Simulation summary

BaO8SrY4 in F-43m, cubic / HSE / volume: 17.1 Å^3/atom
Pt2S2SeSnTe3 in Cm, monoclinic / rVV10 / bulk modulus: 44 GPa
NbPd5Zn in P4/mmm, tetragonal / HSE / lowest q = 0 optical phonon frequency ν_opt (minus sign if imaginary): 106.5 cm⁻¹
Mo4Ru3W in I4/mmm, tetragonal, same cell size and shape as Ta4WRu3 / HSEsol / density of states within about 0.2 eV of the Fermi energy: 0.933 states/eV per atom
Si4TaTe4Zr3 in I4mm, tetragonal / rVV10 / density of states within about 0.4 eV of the Fermi energy: 0.305 states/eV per atom / Hill-averaged shear modulus GH: 35.88 GPa / Young's modulus (Voigt–Reuss–Hill average): 87.69 GPa / frequency of the highest optical mode at Γ in the computed cell: 342.3 cm⁻¹ / νH: 0.222
TaTiW in Amm2, orthorhombic, same cell size and shape as TaWMo / r²SCAN / density of states within about 0.2 eV of the Fermi energy: 1.051 states/eV per atom / intraband plasma frequency ωp (isotropic average): 5.569 eV / bulk resistivity × MFP, directional mean: 7.311 10⁻¹⁶ Ω m²
Bi2O8SbV in I-4, tetragonal, under 5 GPa / r²SCAN / calculated Eg (direct): 2.585 eV
BeCd2Hg3Te6 in P3m1, trigonal / HSE / calculated energy band gap: 0.72 eV
YRhCoP2 in I-4m2, on the lattice of CaRhCoP2 / r²SCAN / lowest q = 0 optical phonon frequency ν_opt (minus sign if imaginary): 119.3 cm⁻¹
Ba2LiPd in R3m, rhombohedral, same cell size and shape as Ba2NiLi / rVV10+SOC / density of states within about 0.2 eV of the Fermi energy: 0.977 states/eV per atom
CoF6W in R-3, rhombohedral, same cell size and shape as MnWF6 / MS-B86bl / density of states within about 0.2 eV of the Fermi energy: 0.734 states/eV per atom / spin polarisation in the vicinity of the Fermi level: -100 % / largest local magnetic moment (spin contribution): 2.472 μ_B
OV2 in P-3m1, trigonal / r²SCAN / volume: 10.4 Å^3/atom
AlInMgO4 in R3m, rhombohedral / MS0 / heat of formation: -2.61 eV per atom
Al2As2GaSb in P1, triclinic / MACE-MPA-0 (machine-learned potential) / bulk modulus: 64 GPa
O12V6W in R-3, rhombohedral / PET-OMat-S (machine-learned potential) (remark: without LO-TO splitting) / highest Γ-point phonon frequency: 785 cm⁻¹
V6AlGe in Pm-3 / DFT-LDA / density of states within about 0.2 eV of the Fermi energy: 1.802 states/eV per atom / largest local magnetic moment (spin contribution): 0.000 μ_B
MoAuZn in P4mm / r²SCAN / volume: 15.5 Å^3/atom
PtSe6Sn2 in P-31m, trigonal, under biaxial strain of +0.75% in the (0001) plane / rev-vdW-DF2 (remark: without LO-TO splitting) / highest Γ-point phonon frequency: 224 cm⁻¹
RuTi3 in P4/mmm, tetragonal / AM05 / density of states within about 0.2 eV of the Fermi energy: 1.274 states/eV per atom / Fermi velocity averaged over the Fermi surface: 2.833 10⁵ m/s
CGePt2Zr2 in R3m, rhombohedral / HSE / calculated energy band gap: 0.75 eV
MgNbOsGa in F-43m / GGA-PBEsol / directionally averaged hole effective mass (harmonic mean): 0.463 m0 / Hill-averaged shear modulus GH: 65.00 GPa / Young's modulus (Voigt–Reuss–Hill average): 174.3 GPa / single-crystal elastic constant C11: 218.6 GPa / single-crystal elastic constant C12: 165.0 GPa
Al2CoY in Cmcm, orthorhombic, +1.5% [100] uniaxial strain / MS-PBEl / density of states within about 0.2 eV of the Fermi energy: 0.762 states/eV per atom / strain energy: 1.402 meV/atom / uniaxial stress (tension positive): 1.629 GPa
inverse Heusler CoFe2Ga / DFT-LDA / density of states within about 0.2 eV of the Fermi energy: 0.862 states/eV per atom / Fermi velocity averaged over the Fermi surface: 2.543 10⁵ m/s / spin polarisation in the vicinity of the Fermi level: -40.52 % / largest local magnetic moment (spin contribution): 2.576 μ_B
NVW in P2/m, monoclinic / r²SCAN / density ρ: 12.35 g cm⁻³ / mean nearest-neighbour distance: 2.066 Å / a-axis lattice constant: 4.793 Å / b lattice parameter: 2.838 Å / length of lattice vector c: 5.061 Å / β angle of the conventional unit cell: 103.6 deg